Compound, System, Functional, Remark, Result
amorphous TiO2 with 4.1 OH nm⁻² after the reaction O-H* + MoOCl4 → O-MoOCl3* + HCl, "reaction MoOCl3* + H2 → MoHOCl2* + HCl, 1.46 nm² cell", rev-vdW-DF2//r²SCAN+rVV10, not checked against measurements; an unconfirmed saddle; one patch of a glass that a learned potential made, activation barrier (from the adsorbed state) 0.75 eV; transition-state energy (relative to the separated reactants) 0.69 eV
clean TiN(100) surface, "reaction [C3H3N2]* + Ru(tmm)(CO)3 → [C3H3N2]Ru(tmm)(CO)2* + CO (Ru(tmm)(CO)3 = tricarbonyl(trimethylenemethane)ruthenium) at a full inhibitor layer of imidazole (bound by imidazole → C3H3N2* + ½ H2; 3.9 per nm²), less one molecule per cell,, 1.78 nm² cell", optB88-vdW//r²SCAN+rVV10, not checked against measurements; an unconfirmed saddle, transition-state energy (relative to the separated reactants) -0.13 eV; activation barrier (from the adsorbed state) 1.27 eV
fluorine-functionalized amorphous SiO2 at a coverage of 4.1 F/nm², "reaction Mo(PhEt)2 → Mo(PhEt)* + PhEt (Mo(PhEt)2 = bis(ethylbenzene)molybdenum), 1.45 nm² cell", HSE06-D3(BJ)//r²SCAN+rVV10, r2SCAN+rVV10 missed its lab check on barriers; a lower path may exist; one patch of a glass that a learned potential made; the products lie above the transition state; the slab has a lower form, activation barrier (from the adsorbed state) 2.23 eV
"hydroxylated monoclinic ZrO2(-111), with 4.5 bridging OH per nm², carrying the product of Ru(chd)(CO)3 → Ru(chd)(CO)2* + CO", "reaction Ru(chd)(CO)2* + H2 → RuH(CO)2(chd·H)*, 1.33 nm² cell, gas at 10 Pa", transition-state theory on rev-vdW-DF2//r²SCAN+rVV10, "not checked against measurements; other bonds change too; the adsorbed and transition states count from slightly different forms of the surface; the path runs on past a lower product; the product can fall back, so it assumes a further step that takes 1 s; the reference surface relaxed to a lower form; the saddle may be that of another motion; with estimated vibrations", "log10 of the net rate per site in s⁻¹, ignoring competing reactions (150 °C) -17.8; log10 of the net rate per site in s⁻¹, ignoring competing reactions (250 °C) -16.2; log10 of the net rate per site in s⁻¹, ignoring competing reactions (350 °C) -15.2; log10 of the net rate per site in s⁻¹, ignoring competing reactions (450 °C) -14.5"
"Co(0001), with a full layer of H in fcc hollows", "reaction MoCl5 → MoCl4* + Cl*, 0.84 nm² cell", r²SCAN+rVV10, the saddle may be that of another motion, Mo-Cl distance at the transition state (a bond that the reaction breaks) 4.01 Å; lower bound on the transition state's imaginary frequency 22 cm-1; zero-point correction to the transition-state energy (relative to the separated reactants) -0.01 eV
amorphous HfO2 with 6.7 OH per nm², "reaction HfCl4 → HfCl3* + Cl* at a full inhibitor layer of benzotriazole (bound by benzotriazole + OH* → C6H4N3* + H2O; 4.2 per nm²), less one molecule per cell,, 1.19 nm² cell, gas at 10 Pa", transition-state theory on ωB97M-V//r²SCAN+rVV10, "not checked against measurements; from a constrained structure, not a true saddle; one patch of a glass that a learned potential made; the top may be a constrained point on the way into the layer; with estimated vibrations", "Arrhenius activation energy of the reaction from the adsorbed state (250 °C) 0.95 eV; log10 of the rate constant of the reaction from the adsorbed state in s⁻¹ (250 °C) 5.3; log10 of the forward rate per site in s⁻¹, ignoring the reverse reaction (250 °C) 2.8"
hydrogen-passivated Si0.5Ge0.5(100)-(2×1) surface with a single H on every dimer atom, "reaction MoCl5 → MoCl4* + Cl* (opening one of the surface's Si-Ge bonds), 1.22 nm² cell, gas at 10 Pa", transition-state theory on rev-vdW-DF2//r²SCAN+rVV10, "this method missed its lab check on sticking probabilities; a higher saddle may lie on the way; its electronic state is in doubt; one random arrangement of the alloy; other bonds change too; the product can fall back, so it assumes a further step that takes 1 s; with estimated vibrations", "log10 of the net rate per site in s⁻¹, ignoring competing reactions (150 °C) -3.5; log10 of the net rate per site in s⁻¹, ignoring competing reactions (250 °C) -3.2; log10 of the net rate per site in s⁻¹, ignoring competing reactions (350 °C) -4.6; log10 of the net rate per site in s⁻¹, ignoring competing reactions (450 °C) -5.8"
disordered RuO2 on Ru(0001) with an OH density of 3.8 nm⁻² (ruthenium native-oxide model), "bis(ethylcyclopentadienyl)ruthenium adsorbed on a full inhibitor layer of pyridine (bound by pyridine → pyridine*; 1.9 per nm²), 1.57 nm² cell", r²SCAN+rVV10, one patch of a glass that a learned potential made; the reference layer relaxed to a lower form, shortest distance from the molecule's H to the surface's Ru 2.90 Å; height of the precursor's Ru above the undisturbed layer's top heavy atom -1.2 Å; net Bader charge of the adsorbed molecule 0.02 e
bare W(110) slab, "reaction Hf(OiPr)4 → Hf(OiPr)3* + OiPr* (Hf(OiPr)4 = tetraisopropoxohafnium) at a full inhibitor layer of butanethiol (bound by BuSH → C4H9S* + ½ H2; 6.1 per nm²), less one molecule per cell,, 1.48 nm² cell, gas at 10 Pa", transition-state theory on optB88-vdW//r²SCAN+rVV10, "not checked against measurements; from a constrained structure, not a true saddle; the reference layer relaxed to a lower form; with estimated vibrations", log10 of the rate constant of the reaction from the adsorbed state in s⁻¹ (250 °C) -43.1
a-Al2O3 slab with 7.2 surface OH per nm², "reaction [C6H5FN]* + MoCl5 → Cl* + [C6H5FN]MoCl4 at a full inhibitor layer of FC6H4NH2 (bound by FC6H4NH2 + OH* → C6H5NF* + H2O; 3.6 per nm²), 1.11 nm² cell, gas at 10 Pa", transition-state theory on HSE06-D3(BJ)//r²SCAN+rVV10, "not checked against measurements; from a constrained structure, not a true saddle; in the adsorbed product the ligand only bridges to the surface; one patch of a glass that a learned potential made; the adsorbed precursor is ionized, so this holds only at about one per cell; the constraint may raise the top; the slab has a lower form; with estimated vibrations", "log10 of the net rate per site in s⁻¹, ignoring competing reactions (250 °C) -8.2; log10 of the net rate per site in s⁻¹, ignoring competing reactions (400 °C) -6.8; log10 of the net rate per site in s⁻¹, ignoring competing reactions (550 °C) -6.0"
"Ge(100)-(2×1), with one H on each dimer atom", "reaction MoOCl4 → MoOCl3* + Cl*, 1.28 nm² cell, gas at 10 Pa", transition-state theory on HSE06-D3(BJ)//r²SCAN+rVV10, "r2SCAN+rVV10 missed its lab check on sticking probabilities; an electron probably moves on adsorption; its electronic state is in doubt; the product can fall back, so it assumes a further step that takes 1 s; the saddle may be that of another motion; with estimated vibrations", "log10 of the net rate per site in s⁻¹, ignoring competing reactions (150 °C) -9.0; log10 of the net rate per site in s⁻¹, ignoring competing reactions (250 °C) -9.1; log10 of the net rate per site in s⁻¹, ignoring competing reactions (350 °C) -9.7; log10 of the net rate per site in s⁻¹, ignoring competing reactions (450 °C) -10.1"
"amorphous WO3 with 4.1 OH per nm² (a model of tungsten's native oxide), carrying the product of O-H* + Ru(acac)3 → O-Ru(acac)2* + Hacac", "reaction Ru(acac)2* + H2 → RuH(acac)* + Hacac, 1.46 nm² cell, gas at 10 Pa", transition-state theory on optB88-vdW//r²SCAN+rVV10, not checked against measurements; one patch of a glass that a learned potential made; the precursor's own reaction is doubtful; with estimated vibrations, Arrhenius activation energy of desorption of the gaseous product (250 °C) 0.65 eV; log10 of the rate constant of desorption of the gaseous product in s⁻¹ (250 °C) 12.2
bare Ru(0001) slab, "reaction Ru(tmm)(CO)3 → Ru(tmm)(CO)2* + CO* (Ru(tmm)(CO)3 = tricarbonyl(trimethylenemethane)ruthenium) at a full inhibitor layer of 1,2-ethanedithiol (bound by ethanedithiol → C2H5S2* + ½ H2; 3.2 per nm²), 1.57 nm² cell", rev-vdW-DF2//r²SCAN+rVV10, "not checked against measurements; the inhibitors move aside, over an unknown barrier", reaction energy (from the separated reactants to the adsorbed products) -1.03 eV
silicon (100)-(2×1) surface in which every dimer carries one OH group and one hydrogen atom (OH always on the same side of the row), "(cyclopentadienyl)tris(dimethylamido)hafnium adsorbed, 1.18 nm² cell", r²SCAN+rVV10, -, "change in the cell's dipole moment on adsorption (positive if its positive end points outward) 0.49 e Å; zero-point correction to the adsorption energy 0.08 eV; harmonic entropy of adsorption (250 °C, 1 bar) -244 J/(mol K)"
(0001) face of 4H-SiC with a single hydrogen atom on every outermost silicon, "bis(ethylbenzene)molybdenum adsorbed, 0.98 nm² cell", optB88-vdW//r²SCAN+rVV10, not checked against measurements; a structure isn't fully relaxed; crowded by its periodic images; on the hexagonally stacked one of this polytype's two terraces, molecular adsorption energy (negative if bound) -1.02 eV
Ru(0001) with 0.25 ML O in hcp hollows (2×2) versus amorphous SiO2 with 4.1 OH per nm², "initial uptake of methoxo(methyl)bis(methylcyclopentadienyl)hafnium with no inhibitor, precursor at 10 Pa", transition-state theory on optB88-vdW//r²SCAN+rVV10 (no better than guessing on published processes), "r2SCAN+rVV10 missed its lab check on sticking probabilities; first steps on ideal surfaces, not a film's selectivity; one patch of a glass that a learned potential made; the reference surface relaxed to a lower form; the slab has a lower form; this approach missed its lab check on selectivity", log10 of the uptake rate on O-covered Ru over that on SiO2 (150 °C) 0.0; log10 of the uptake rate on O-covered Ru over that on SiO2 (250 °C) 0.0; log10 of the uptake rate on O-covered Ru over that on SiO2 (350 °C) 0.0